First-principles data

With PBEsol+SOC, we obtain for the Co-Cu compound CoCu$_{5}$ (space group #123) (in the unit cell of CoPt$_{5}$) a net spin moment of 0.31 Bohr magnetons per atom.
With mBEEF, we obtain for HfMnIrRh (space group F-43m) a net spin moment of 1.24 Bohr magnetons per atom.
Calculations on the cobalt sulfide CoS (space group #194) (in the unit cell of TaS) with r2SCAN yield a net spin moment of 1.33 Bohr magnetons per atom.
Calculations on the manganese titanium fluoride MnTiF$_{6}$ (space group #148) with WC yield a net spin moment of 0.62 Bohr magnetons per atom.
Calculations on the manganese tantalum oxide MnTa$_{2}$O$_{6}$ (space group #12) (in the unit cell of MnV$_{2}$O$_{6}$) with PBEsol yield a net spin moment of 0.56 Bohr magnetons per atom.
With BEEF-vdW, we obtain for the barium vanadium oxide Ba$_{2}$V$_{3}$O$_{9}$ (space group #4) a net spin moment of 0.07 Bohr magnetons per atom.
With r2SCAN, we obtain for the Gd-Pd-Rh-In compound Gd$_{3}$PdRh$_{5}$In$_{3}$ (space group #44) a net spin moment of 1.78 Bohr magnetons per atom.
With HSE06, we obtain for the cobalt nickel zinc nitride Co$_{2}$NiZnN (space group #123) a net spin moment of 0.64 Bohr magnetons per atom.
Calculations on Ni5Tl (space group Cmmm) with PBEsol+SOC yield a net spin moment of 0.22 Bohr magnetons per atom.
With optB88-vdW, we obtain for the Mn-Fe-Ni compound Mn$_{2}$FeNi$_{9}$ (space group #164) a net spin moment of 1.21 Bohr magnetons per atom.
With r2SCAN, we obtain for the Mn-Al compound MnAl (space group #63) a net spin moment of 1.57 Bohr magnetons per atom.
With r2SCAN, we obtain for Cu8Co (space group I4/mmm) a net spin moment of 0.20 Bohr magnetons per atom.
With r2SCAN, we obtain for Ti$_{2}$V$_{3}$CN$_{4}$ (space group #187) a net spin moment of 0.12 Bohr magnetons per atom.
With v2-sregTM, we obtain for the W-Ru compound WRu (space group #221) (in the unit cell of TiRu) (remark: doubtful) a net spin moment of 0.44 Bohr magnetons per atom.
With MS1, we obtain for the manganese copper nitride Mn$_{3}$CuN (space group #115) (in the unit cell of Mn$_{3}$GaN) a net spin moment of 0.00 Bohr magnetons per atom.
With v2-sregTM, we obtain for the Ca-Co-Ni-In compound Ca$_{2}$CoNiIn$_{4}$ (space group #38) (in the unit cell of Ca$_{2}$NiAuIn$_{4}$) a net spin moment of 0.15 Bohr magnetons per atom.